DFT results

Formula; Symmetry; Case; Functional; Density of states within about 0.4 eV of the Fermi energy [states/eV per atom]
Mg-Y-Au compound MgYAu2; Fm-3m, No. 225; substitutional In impurity at the Au site, 1 in 16; HSE12s; 0.459